Q: What does PET-OMat-S (machine-learned potential) give for sodium aurate (space group Cmcm)?
A: The V/N is 16.0 Å³ per atom.